V2OS3 (P21/m) / r²SCAN / formation energy: -1.38 eV/atom
ZnNbN (P3m1) / r²SCAN / formation energy: -0.59 eV/atom
TaO2(NO3) (P21/c) / r2SCAN+rVV10 / formation energy: -1.63 eV/atom
PdGa2O5 (P2/m) / r²SCAN / formation energy: -1.46 eV/atom
Ag2VO(P2O7) (P21/c) / r2SCAN+U / formation energy: -2.01 eV/atom
Sc2SbS7 (C2) / r2SCAN+rVV10 / formation energy: -1.11 eV/atom
CdGaTeI3 (Cm) / r2SCAN+rVV10 / formation energy: -0.54 eV/atom
MgPdV2O6 (P1) / r2SCAN+U / formation energy: -2.13 eV/atom
Ba3CaGeN4 (P-62c) / r²SCAN / formation energy: -0.49 eV/atom
CuTe2F (P2_1/c) / optB86b-vdW / formation energy: -0.57 eV/atom
SrHgTa2O7 (Imma) / HSE06 / formation energy: -2.62 eV/atom
RhBi4 (Ia-3d) / r2SCAN+rVV10 / formation energy: -0.14 eV/atom
BiAlO3 (Pbam) / optB86b-vdW / formation energy: -2.27 eV/atom
CaB2TeO6 (P1) / r²SCAN / formation energy: -2.31 eV/atom
V2MoO7 (P-1) / r2SCAN+U+rVV10 / formation energy: -2.22 eV/atom
ZnAlSbSe (Pca2_1) / r2SCAN+rVV10 / formation energy: -0.51 eV/atom